Calculated properties

According to optB88-vdW//rev-vdW-DF2, the reaction 3 Ir(C2H4)2Cp(g) + 5 SiH3CH3(g) → Ir3Si5(s) + 3 CpH(g) + 17/2 C2H4(g) + 17/2 H2(g) (remark: this method missed its lab check, putting depositions too far uphill) has an electronic reaction energy of -1.03 eV, a reaction free energy with each gas at 1 bar (200 °C) of -9.18 eV, a reaction free energy with each gas at 1 bar (300 °C) of -10.70 eV and a reaction free energy with each gas at 1 bar (400 °C) of -12.21 eV.